## ZrPt4S5Se5 in Cm, 2D slab, 2L
r²SCAN+D3(BJ) results
directional harmonic mean hole mass ⟨1/m_h*⟩⁻¹: 0.933 m₀

## ScOCl in Pmmn, 2D slab, 2L
HSE06+D3 results
electron affinity: 3.3 eV

## Cu4CoSn2S7 in C2
PET-OMat-S+D3(BJ) (machine-learned potential) results
remark: not the ground state
G_Hill: 25.58 GPa
polycrystalline Young's modulus (Hill): 69.32 GPa
highest zone-center phonon frequency of the computed cell: 348.6 cm^-1
ν (Hill average): 0.355
polycrystalline longitudinal elastic wave velocity v_l: 4.883 km/s
aggregate shear-wave velocity V_S: 2.315 km/s

## Cu2HgSnTe4 in I-42m, Bi substituting for Hg, 1 in 4
r²SCAN+SOC results
substitution energy E_sub: 1.2 eV